First-principles data

We ran DFT-r2SCAN on Sm2O(O2)2 (P4/mbm) and found that its ρ is 6.55 g/cm^3 and its energy above the convex hull of competing phases is 480 meV/atom.
We ran r2SCAN+U+rVV10 on MnMoCl5 (C2221) and found that its ρ is 3.13 g/cm^3 and its energy above the convex hull of competing phases is 92 meV/atom.
We ran DFT-PBE on Hf4TaCuAu4 (P4/n) and found that its ρ is 15.45 g/cm^3, its atomisation energy per atom is 5.35 eV per atom and its electronic density of states at the Fermi level N(EF) is 0.45 per eV per atom.
When BaCeO3 (R-3) is calculated with DFT-r2SCAN, the ρ is 5.84 g/cm^3, the energy above the convex hull of competing phases is 69 meV/atom and the atomisation energy per atom is 6.27 eV per atom. In the lab, BaCeO3 (tetragonal) shows a density of 6.363 g/cm³.
When Be2NCl (I-42d) is calculated with DFT-r2SCAN, the ρ is 2.58 g/cm^3, the energy above the convex hull of competing phases is 164 meV/atom and the atomisation energy per atom is 4.64 eV per atom.
We ran r2SCAN+rVV10 on NaBe2F5 (Cm) and found that its ρ is 2.49 g/cm^3 and its atomisation energy per atom is 5.02 eV per atom.
When AgSnF6 (P2_1/c) is calculated with DFT-r2SCAN, the ρ is 5.01 g/cm^3, the energy above the convex hull of competing phases is 67 meV/atom and the atomisation energy per atom is 3.53 eV per atom.
When Fe2MnGe (Fm-3m) is calculated with DFT-PBE, the ρ is 8.59 g/cm^3, the energy above the convex hull of competing phases is -10 meV/atom, the atomisation energy per atom is 4.47 eV per atom and the electronic density of states at the Fermi level N(EF) is 0.75 per eV per atom.